Task: estimate the r²SCAN result for Cr2CoPd9 [P4/mmm].
Answer: nearest neighbours (Co–Pd) 2.73 Å, nearest neighbours (Cr–Pd) 2.73 Å and nearest neighbours (Pd–Pd) 2.73 Å

Q: What does r²SCAN shifted to the HSE06 gap give for AlGd₃O₆ [Cmc2₁]?
A: The onset of direct absorption at 1 per μm is 6.06 eV, the calculated onset above band gap is 0.24 eV, the onset of direct absorption at 10 per μm is 6.39 eV, the direct absorption at 589 nm is 0.00 per μm and the efficiency of an ideal solar cell 0.5 μm thick by direct absorption is 0.0 %.

Task: estimate the r²SCAN result for Re₂La₅O₁₂ [C2/m].
Answer: net magnetic moment 0.00 μB/atom

Task: estimate the r²SCAN+rVV10 result for C3H14Cl5N [Cc].
Answer: electrons per atom (filled shells, Cl 3p) 5.4 and band centre from the valence band top (filled shells, Cl 3p) -1.02 eV